hybrid DFT (HSE06) predicts that Y₃Rh₂NiIn₃(101̄0) surface (No. 189) (t_film = 19.3 Å) has a density of states within about 0.2 eV of the Fermi level of 0.492 states/eV per atom.
r2SCAN+rVV10 predicts that Cs₄Co₂Se₃SF₂ (No. 8) (remark: doubtful: it includes the strain energy of another functional's geometry) has an energy of mixing from Cs2CoS2F and Cs2CoSe2F in the P-3m1 structure of 3.678 meV/atom.
DFT-PBEsol gives a neutral N vacancy defect in SrRh₂B₂N (No. 139) (30-atom supercell) a density of states within about 0.4 eV of the Fermi level of 0.237 states/eV per atom.
DFT-PBEsol gives MoRh₃Zn₂(101) surface (No. 123) (t_film = 10.9 Å) a density of states within about 0.2 eV of the Fermi level of 0.732 states/eV per atom.
hybrid DFT (HSE06) predicts that Se substituting for Te in ScAgTe2 (P-3m1) (25% Se) has a calculated widest gap near the Fermi level of 0.900 eV and a calculated gap between filled and empty levels of 0.900 eV.
DFT (r2SCAN) gives Sc₂ZrNiCu₂Al₂Ga (No. 38) a bulk modulus of 119 GPa.
EAM (force field) predicts that Co₃Pd₂ (No. 156) has an elastic constant C44 of 49.98 GPa and a Poisson's ratio (Hill average) of 0.356.
DFT-PBEsol gives Fr₂Na₃I₅(010) surface (No. 12) (t_film = 7.4 Å) a mean distance to the nearest neighbour of 3.178 Å, a distance between the film's outermost nuclei of 5.261 Å and a shortest distance between two atoms of 2.930 Å.
HSE06+D3(BJ) gives Nb2Pt2S7Br (Cm) (far pair) (remark: doubtful: the average over energy may be far from the value at the Fermi level itself, and can even change the other way) a density of states within about 0.4 eV of the Fermi level of 0.256 states/eV per atom.
HISS gives Ba₃Au₄Cu₂(010) surface (No. 12) (t_film = 9.2 Å) (remark: doubtful: it includes the strain energy of another functional's geometry) a surface energy of 0.7 J/m2.
DFT-PBEsol gives an Y atom occupying a Sr lattice site (9-fold site) in Sr₅Ag₂Zn (No. 69) (1 out of 20) a substitution energy of 0.5 eV.
DFT-PBEsol gives LaCuIrGe₂ (No. 119) a lowest optical phonon at the zone centre (negative if imaginary) of 54.03 cm⁻¹.
DFT (LDA) predicts that CdHg₄SeTe₄(010) surface (No. 44) (t_film = 4.6 Å) has a calculated band gap of 1.1 eV.
DFT-PBEsol predicts that Pd₂CuAl (No. 47) (remark: doubtful: it relaxed to a cell whose proportions differ from the given one's by over 8%) has a bulk modulus of 181 GPa.
HISS predicts that Bi₂Sb₂Te₃(112̄0) surface (No. 166) (t_film = 6.6 Å) (remark: doubtful: it includes the strain energy of another functional's geometry) has a surface energy of 0.4 J/m2.
DFT-PBEsol gives Ti₂VGe₂(101) surface (No. 127) (t_film = 7.7 Å) a work function of 4.1 eV.